Formula & Space group & System & measured & Functional & Calculated band gap [eV] \\
\hline
Cd$_{3}$LaZr$_{2}$ & P4/mmm, tetragonal & - & - & BEEF-vdW & 0.00 \\
WSe2 & Pmn21 & at 8 GPa & WSe2 (P63/mmc) at ambient pressure: band gap = 1.22 eV (indirect) & DFT (LDA) & 0.00 \\
Co5Ni2Ge4 & P3m1 & - & - & DFT-PBEsol & 0.00 \\
BaTiP$_{2}$ & P4/nmm, tetragonal & - & - & DFT-HSE06 & 0.00 \\
ScHf2TiC4 & P2/m & - & - & DFT-r2SCAN & 0.00 \\
InGa$_{5}$BP$_{7}$ & R3m, rhombohedral & constrained to the InGa$_{5}$BAs$_{7}$ lattice & - & DFT-PBEsol & 0.00 \\
C$_{2}$N$_{2}$Te$_{2}$ & P2$_{1}$2$_{1}$2$_{1}$, orthorhombic & - & - & RS-DDH & 3.92 \\
CoNi$_{7}$ & I4/mmm, tetragonal & - & - & DFT-PBEsol & 0.00 \\
K$_{2}$CuAuC$_{4}$ & P4/mmm, tetragonal & constrained to the Rb$_{2}$CuAuC$_{4}$ lattice & - & DFT-r2SCAN & 2.01 \\
MgSiCo$_{2}$ & Fm$\bar{3}$m, cubic & - & - & DFT-PBEsol & 0.00 \\
LiAg2Cl3 & Cmcm & - & - & DFT-HSE06 & 2.63 \\
LaCdIn2Al4 & P4/mmm & - & - & HSE12s & 0.00 \\